{"formula": "Cs2S2", "sg": "Immm", "case": "interstitial H", "xc": "the study of a defect (r²SCAN+rVV10, against HSE06's band edges)", "defect formation energy at mid-gap under the most favorable growth conditions [eV]": 0.80, "formation energy of H_i⁺ at the VBM [eV]": 0.76}